crystal  space group  case  method  result
CoNi2Al2  -  (10-11) film, about 9 Å thick (on the ordered crystal's own axes), with In for the outermost Al  DFT (PBEsol)  workfunction 4.34 eV
Al$_{4}$Ir$_{2}$Cu  P4/mmm, no. 123  -  DFT (PBEsol)  V/N 14.8 Å³/atom